{"compound": "CoCp(CO)2 adsorbed on Ru(0001), with a quarter layer of O in hcp hollows (2×2)", "system": "not dissociated, surface concentration 0.99E14 cm-2", "method": "rev-vdW-DF2", "shortest Co(adsorbate)-Ru(surface) bond length [Å]": 2.61}